{"compound": "CaPdNiP₂", "system": "(100)-oriented slab, film thickness ~8 Å", "method": "HISS+SOC", "DOS within ~0.2 eV of E_F [states/eV per atom]": 0.277}
{"compound": "(100) TiNbSi₄ surface", "space_group": "#12", "system": "film thickness 20.4 Å", "method": "mBEEF", "DOS within ~0.2 eV of E_F [states/eV per atom]": 0.479}
{"compound": "WAg", "space_group": "#67", "method": "OFR2", "DOS within ~0.2 eV of E_F [states/eV per atom]": 0.495, "mean magnitude of the group velocity on the Fermi surface [10⁵ m/s]": 5.581}
{"compound": "Sc2SiTe", "space_group": "R-3m", "method": "HSE06", "DOS within ~0.2 eV of E_F [states/eV per atom]": 0.115}
{"compound": "Ir₄Rh₅Ni", "space_group": "#123", "method": "HSE06", "DOS within ~0.2 eV of E_F [states/eV per atom]": 0.763, "spin polarization ratio near the Fermi energy [%]": -4.65, "maximum atom-resolved spin moment [μB]": 1.197}
{"compound": "Hf₂S₃Te", "space_group": "#6", "method": "LDA", "DOS within ~0.2 eV of E_F [states/eV per atom]": 0.098}
{"compound": "HfAu5", "space_group": "Cmmm", "system": "(010) surface, 12.0 Å film", "method": "vdW-DF-C09", "DOS within ~0.2 eV of E_F [states/eV per atom]": 0.541}
{"compound": "Hf3Zn2", "space_group": "P4/mmm", "system": "(110) surface, 9.1 Å film", "method": "MVS", "DOS within ~0.2 eV of E_F [states/eV per atom]": 0.785}
{"compound": "InPd4Sb3", "space_group": "Imm2", "system": "(010) surface, 11.2 Å film", "method": "PBEsol", "DOS within ~0.2 eV of E_F [states/eV per atom]": 0.657}
{"compound": "Hf3RuZn2", "space_group": "P4/mmm", "system": "(110) surface, 4.6 Å film", "method": "r2SCAN+SOC", "DOS within ~0.2 eV of E_F [states/eV per atom]": 1.376}
{"compound": "Ca8Y", "space_group": "I4/mmm", "method": "vdW-DF2", "DOS within ~0.2 eV of E_F [states/eV per atom]": 1.651}
{"compound": "(001) tetragonal YC₂ surface", "space_group": "#139", "system": "film thickness 9.2 Å", "method": "r2SCAN+rVV10", "DOS within ~0.2 eV of E_F [states/eV per atom]": 0.358}